First-principles data

Task: estimate the AM05 result for Ba replacing Sr in tetragonal Sr$_{2}$ZrTiO$_{6}$ [I4/m, No. 87] (on 1 of 6 sublattice sites) (remark: doubtful: it includes the strain energy of another functional's geometry).
Answer: energy of substitution 0.14 eV

Task: estimate the vdW-DF-cx result for Se substituting for P (site 2 of 2) in Na3BP2 [P21/c] (1 in 8).
Answer: energy of substitution 0.27 eV